First-principles data

crystal; space group; system; theory; remark; result
TaN; P-62m; dissolved Pt, rich limits set by the pure elements or spontaneous vacancies, ignoring other compounds; RPBE on r2SCAN geometries; "the same calculation in r2SCAN missed its lab check; may not be converged with the cell's size; this route is in doubt"; "activation energy for Ta-vacancy-mediated diffusion at equilibrium under Ta-rich conditions, referenced to the most stable site 5.53 eV; equilibrium Ea for Ta-vacancy-assisted diffusion from the ground-state site, N-rich 3.56 eV"
Ta₂C; P3̄m1; Au solute, rich limits set by the pure elements or spontaneous vacancies, ignoring other compounds; optB86b-vdW on r2SCAN geometries; the same calculation in r2SCAN missed its lab check; "activation energy for Ta-vacancy-mediated diffusion at equilibrium under Ta-rich conditions, referenced to the most stable site 7.41 eV; equilibrium Ea for Ta-vacancy-assisted diffusion from the ground-state site, C-rich 6.41 eV"